DFT results

## SrNiGe2 (space group Cmmm), (100) slab, 10.3 Å thick
HSEsol results
work function: 3.62 eV

## ScNbSi (space group P4/nmm), (100) slab, 5.8 Å thick
r2SCAN+rVV10 results
work function: 3.77 eV

## In2GaAl2As5 (space group C2), (100) surface, 4.6 Å film
PBEsol results
work function: 4.78 eV

## FePtNi (space group C2), (001) slab, 10.6 Å thick
PBEsol results
work function: 5.25 eV

## TaAl6, (101) film, about 8 Å thick ({771} on the underlying cubic axes), with Cu for the outermost Al
PBEsol results
work function: 4.24 eV

## NiCuAl2 (space group Fm-3m), (110) slab, 10.3 Å thick
vdW-DF2 results
work function: 4.78 eV

## Y4Rh2Au, thin (10-11)-oriented layer, ~12 Å thick, indexed on the ordered crystal's axes, outermost Y replaced by La
PBEsol results
work function: 2.60 eV

## Mg13Mn (space group C2/m), (010) slab, 8.7 Å thick
PBEsol results
remark: not the ground state
work function: 3.48 eV

## CoNiGe (space group Pmc21), (100) surface, 9.4 Å film
PBEsol results
work function: 4.90 eV

## SrRuAgP (space group P4/nmm), (100) slab, 6.0 Å thick
PBEsol results
work function: 3.78 eV

## Pd3Cu (space group Pm-3m), (311) slab, 11.5 Å thick
HISS results
work function: 4.97 eV

## Ti4NbN4 (space group I4/m), (100) slab, 6.7 Å thick
r2SCAN+rVV10 results
work function: 2.93 eV